Formula; Space group; Case; Functional; Remark; Result
SrCa2Zn2(100) surface; I4/mmm, No. 139; slab thickness = 4.9 Å; HSE06; -; calculated energy band gap 0.0 eV
Ti4InSiC2(11-20) surface; P-6m2, No. 187; slab thickness = 4.6 Å; r2SCAN+SOC; -; electronic density of states near the Fermi level (within about 0.2 eV) 0.544 states/eV per atom
PdF4; Cmce, No. 64; atomically thin sheet, 2-layer slab; r2SCAN+D3(BJ); -; workfunction 9.6 eV
Na2AgCl3(001) surface; I4/mmm, No. 139; slab thickness = 8.3 Å; LAK; -; electron affinity 2.3 eV
Ca3Bi3As2PSe2S; P1, No. 1; -; HSE06; -; "theoretical density 5.878 g/cm^3; mean nearest-neighbour distance 2.814 Å; unit cell dimension a 7.214 Å; cell length b 7.216 Å; unit-cell parameter c 7.405 Å; mean interatomic distance between sulfur and its 6 nearest neighbouring atoms 2.975 Å"
BaTeO4(001) surface; P2_1/c, No. 14; slab thickness = 6.8 Å; HSE06; -; electron affinity 2.1 eV
pyrite-type MgO2; -; substitutional boron on the oxygen site (B_{O}), 1-in-32 replacement; HSE06; -; net magnetic moment of the simulation cell (spin only) 1 μ_B
PdAgO2; P2/m; -; r2SCAN; -; average volume per atom 13 Å3/atom
MnAlF5; Cmcm, No. 63; substitutional germanium on the aluminum site (Ge_{Al}), 1-in-6 replacement; r2SCAN+rVV10; doubtful: the run may have ended in a false, metastable or unconverged electronic or spin state; net magnetic moment of the simulation cell (spin only) 31 μ_B
Co2Ni2Cu; -; (10-10) film, about 8 Å thick (on the ordered crystal's own axes); PBEsol; -; "unit cell dimension a 2.464 Å; cell length b 10.03 Å; mean nearest-neighbour distance 2.376 Å; out-of-plane distance between the outermost atoms 7.544 Å"
Ti5Nb(110) surface; Amm2, No. 38; slab thickness = 7.8 Å; r2SCAN+SOC; -; workfunction 3.6 eV
Y3Cu2Zn4; -; (001) surface slab, thickness: approx. 8 Å, indexing: ordered cell, substitution: La for outermost Y; r2SCAN; -; electronic density of states near the Fermi level (within about 0.2 eV) 0.996 states/eV per atom
ZrS2I2; P-1, No. 2; atomically thin sheet, 2-layer slab; HISS; -; calculated lowest direct band-gap energy E_dir 2.635 eV
HNiOCl(11-20) surface; P6_3mc, No. 186; slab thickness = 5.0 Å; r2SCAN; -; largest atomic spin magnetic moment 1.664 μ_B
Ca2CoC2N2; C2/c; Mn substituting for Co, 1 in 4; PBEsol; doubtful: it relaxed to a cell whose proportions differ from the given one's by over 8%; substitution energy -0.6 eV
Zn2BiVO6; P-1, No. 2; substitutional titanium on the bismuth site (Ti_{Bi}), 1-in-4 replacement; r2SCAN+rVV10; -; "net magnetic moment of the simulation cell (spin only) 1 μ_B; largest atomic spin magnetic moment 0.696 μ_B"
Ba2Sn3S8; C2/m, No. 12; substitutional arsenic on the sulfur site (As_{S}) (site 2 of 3), 1-in-16 replacement; r2SCAN; -; "net magnetic moment of the simulation cell (spin only) 1 μ_B; largest atomic spin magnetic moment 0.537 μ_B"
CsMnCl3; Pm-3m; neutral Cs vacancy, 40-atom cell; LDA; doubtful; "net magnetic moment of the simulation cell (spin only) 0.000 μ_B; largest atomic spin magnetic moment 4.061 μ_B"
MoPt6Pd; P4/mmm, No. 123; neutral palladium-on-molybdenum antisite defect (Pd_{Mo}), 32-atom host supercell, chemical potentials taken from the elemental phases; HSE06; doubtful: it includes the strain energy of another functional's geometry; formation enthalpy 1.1 eV
AlICl6; P21; Te substituting for I, 1 in 6; DD-RSH-CAM; -; "calculated largest energy gap near the Fermi level 3.616 eV; calculated gap between the highest occupied and lowest unoccupied levels 3.616 eV; net magnetic moment of the simulation cell (spin only) 1 μ_B; largest atomic spin magnetic moment 0.649 μ_B"
ScPd2Ga; Fm-3m; -; PBEsol; -; "electronic density of states near the Fermi level (within about 0.2 eV) 0.484 states/eV per atom; average electron speed at the Fermi level 6.226 10⁵ m/s"
Sn4GeTe5; I4, No. 79; -; HSE06; -; "calculated largest energy gap near the Fermi level 0.948 eV; calculated gap between the highest occupied and lowest unoccupied levels 0.948 eV"
TaNbV2O6; R3, No. 146; -; HSE06; -; "electronic density of states near the Fermi level (within about 0.4 eV) 0.156 states/eV per atom; degree of spin polarisation around E_F -99.87 %; largest atomic spin magnetic moment 2.152 μ_B"
SrAgSBr; P4/nmm, No. 129; -; TPSSh; -; calculated energy band gap 1.7 eV
LaOAt; -; sheet; LAK; -; ionisation energy 6.1 eV
Ag2Hg6BiSbO12; R-3; -; SCAN+rVV10; doubtful: the cell and its end members may not have kept one structure; mixing energy relative to AgHg3SbO6 and AgHg3BiO6 in the R-3c structure 1.228 meV atom⁻¹
InGa6P7; R3m, No. 160; neutral gallium vacancy (V_{Ga}) (site 5 of 6), supercell of 42 atoms; r2SCAN; -; "mean outward relaxation of the nearest neighbours around the defect -0.067 Å; maximum displacement of a host atom from its unrelaxed position 0.077 Å"
LaPd6In; P4/mmm; Hg substituting for In, 1 in 4; r2SCAN+D3(BJ)-ATM; -; calculated gap between the highest occupied and lowest unoccupied levels 0.000 eV
La3SiC2O9F3; Amm2, No. 38; -; PBEsol; doubtful: the cell and its end members may not have kept one structure; mixing energy relative to LaCO3F and LaSiO3F in the P-62m structure 13.15 meV atom⁻¹
Sn5SiN8; R-3m, No. 166; -; PET-OMAD-S+D3(BJ) (machine-learned potential); -; "Hill-averaged shear modulus G_H 107.0 GPa; isotropic Young's modulus in the Voigt–Reuss–Hill (VRH) scheme 271.1 GPa; highest Γ-point phonon frequency of the simulation cell 775.7 1/cm; mixing energy relative to Si3N4 and Sn3N4 in the Fd-3m structure 78.50 meV atom⁻¹; VRH Poisson's ratio 0.267; H_V (empirical estimate) 16.16 GPa"
HfTa4C5; I4/m, No. 87; -; TASK; -; electronic density of states near the Fermi level (within about 0.2 eV) 0.258 states/eV per atom
Sc2AlInN4; Pm, No. 6; -; PET-OMAD-S (machine-learned potential); -; "S-wave velocity of the polycrystalline material 3.344 km/s; Debye temperature from elastic constants 470.7 K"